When triclinic Ti<sub>2</sub>HfSnS<sub>8</sub> (space group No. 2) is calculated with LDA (remark: doubtful: it includes the strain energy of another functional's geometry), the enthalpy of mixing ΔH<sub>mix</sub> from the C2/m end members TiSnS<sub>4</sub> and TiHfS<sub>4</sub> is 17.20 meV per atom.